Calculated properties

| compound | system | method | remark | result |
|---|---|---|---|---|
| reaction Sc(acac)3* → Sc(CH3C(O)CHC(CH2)O)(acac)2* + H* on Al/Sc-terminated Al3Sc(111) precovered with 2.5 CH3CH(CH2)CH3 per nm² | 2.03 nm² cell, acac: acetylacetonate | rev-vdW-DF2 | this method missed its lab check on clean surfaces' barriers | activation barrier from the adsorbed reactant 1.08 eV; energy of the transition state relative to the gas-phase reactant -1.27 eV |
| the reaction MoO2Br2* → MoO2Br* + Br* on Mo(321) precovered with 7.2 CH3 per nm² | 1.11 nm² cell | RPBE//rev-vdW-DF2 | the layer rearranges into a higher form than its reference, and a lower one may exist; the search may have missed a lower arrangement of the layer; further bonds break past the saddle | activation barrier from the adsorbed reactant 0.66 eV; energy of the transition state relative to the gas-phase reactant -0.07 eV |
| reaction Ru(acac)3* → Ru(acac)2* + acac* on Al-terminated RuAl(100) precovered with 14.9 Al per nm² | 1.61 nm² cell, acac: acetylacetonate | rev-vdW-DF2 | this method missed its lab check on clean surfaces' barriers; the layer is metastable | activation barrier from the adsorbed reactant 0.36 eV; energy of the transition state relative to the gas-phase reactant -3.54 eV |
| reaction Rh(EtCp)(CO)2* → Rh(CO)2* + (EtCp)* on Rh(111) precovered with 5.7 NH per nm² | lateral cell area: 1.57 nm² | rev-vdW-DF2 | this method missed its lab check on clean surfaces' barriers; DFT didn't follow the whole path | activation barrier from the adsorbed reactant 1.44 eV; energy of the transition state relative to the gas-phase reactant -1.03 eV; energy of the transition state less that on the clean surface, both relative to the gas 2.01 eV |
| SiH₂Br(ads) → SiH₂(ads) + Br(ads) on HfSi(210) (Si termination, b < c < a setting) | - | RPBE//rev-vdW-DF2 | - | activation barrier from the adsorbed reactant 0.35 eV |
| elementary step CH₃CCHC* + * → CH₂CCHC* + H* on Ir(100) | - | RPBE//rev-vdW-DF2 | - | activation barrier from the adsorbed reactant 0.86 eV |
| reaction Al(CH3CH(CH2)CH3)I2* → Al(CH3CH(CH2)CH3)I* + I* on Al/Cu-terminated θ-CuAl2(101) | - | rev-vdW-DF2 | this method missed its lab check | activation barrier from the adsorbed reactant 0.01 eV; energy of the transition state relative to the gas-phase reactant -1.92 eV |
| elementary step WOCl₄* → WOCl₃* + Cl* on the Si termination of tetragonal WSi₂(112) at 7.2 nm⁻² H precoverage | lateral cell area: 1.24 nm² | optB88-vdW//rev-vdW-DF2 | the same calculation in rev-vdW-DF2 missed its lab check on clean surfaces' barriers; the layer rearranges into a higher form than its reference, and a lower one may exist; DFT didn't follow the whole path | activation barrier from the adsorbed reactant 0.77 eV |